DFT results

SevenNet-l3i5 (machine-learned potential) gives rhombohedral CoPdSi$_{4}$ (space group R$\bar{3}$m) (at 16 GPa) (remark: doubtful: it relaxed to a cell whose proportions differ from the given one's by over 8%) a volume per atom of 13.1 Å³/atom.
PET-OMAD-S (machine-learned potential) gives rhombohedral Ge$_{3}$Pb (space group R3m) a volume per atom of 27.2 Å³/atom.